DFT results

* Ca$_{5}$SnSe$_{6}$ (space group C2/m): r²SCAN+rVV10 vibrational free energy (50 K) 26 meV/atom, vibrational free energy (100 K) 21 meV/atom, vibrational free energy (200 K) 0.0 meV/atom, vibrational free energy (298 K) -33 meV/atom, vibrational free energy (600 K) -178 meV/atom, vibrational free energy (1000 K) -429 meV/atom
* Cs2S2O8 (space group P21/c): r2SCAN meta-GGA vibrational free energy (50 K) 81 meV/atom, vibrational free energy (100 K) 76 meV/atom, vibrational free energy (200 K) 59 meV/atom, vibrational free energy (298 K) 35 meV/atom, vibrational free energy (600 K) -71 meV/atom, vibrational free energy (1000 K) -264 meV/atom
* barium monofluoride (space group Fddd): r2SCAN meta-GGA vibrational free energy (50 K) 24 meV/atom, vibrational free energy (100 K) 17 meV/atom, vibrational free energy (200 K) -8 meV/atom, vibrational free energy (298 K) -45 meV/atom, vibrational free energy (600 K) -201 meV/atom, vibrational free energy (1000 K) -468 meV/atom
* indium niobate (space group P2/c): r2SCAN meta-GGA vibrational free energy (50 K) 68 meV/atom, vibrational free energy (100 K) 67 meV/atom, vibrational free energy (200 K) 58 meV/atom, vibrational free energy (298 K) 42 meV/atom, vibrational free energy (600 K) -42 meV/atom, vibrational free energy (1000 K) -209 meV/atom
* Ti3Co20B6 (space group Fm-3m): r2SCAN meta-GGA vibrational free energy (50 K) 53 meV/atom, vibrational free energy (100 K) 52 meV/atom, vibrational free energy (200 K) 43 meV/atom, vibrational free energy (298 K) 24 meV/atom, vibrational free energy (600 K) -70 meV/atom, vibrational free energy (1000 K) -253 meV/atom
* Pb$_{2}$(C$_{2}$O$_{4}$)Cl$_{2}$ (space group C2/m): r2SCAN meta-GGA vibrational free energy (50 K) 79 meV/atom, vibrational free energy (100 K) 75 meV/atom, vibrational free energy (200 K) 58 meV/atom, vibrational free energy (298 K) 33 meV/atom, vibrational free energy (600 K) -78 meV/atom, vibrational free energy (1000 K) -277 meV/atom
* LiAlSi$_{2}$O$_{6}$ (space group C2/c): r2SCAN meta-GGA vibrational free energy (50 K) 95 meV/atom, vibrational free energy (100 K) 95 meV/atom, vibrational free energy (200 K) 90 meV/atom, vibrational free energy (298 K) 79 meV/atom, vibrational free energy (600 K) 16 meV/atom, vibrational free energy (1000 K) -118 meV/atom
* AgIn$_{2}$AsSe$_{2}$ (space group I$\bar{4}$m2): r²SCAN+rVV10 vibrational free energy (50 K) 22 meV/atom, vibrational free energy (100 K) 15 meV/atom, vibrational free energy (200 K) -12 meV/atom, vibrational free energy (298 K) -51 meV/atom, vibrational free energy (600 K) -214 meV/atom, vibrational free energy (1000 K) -489 meV/atom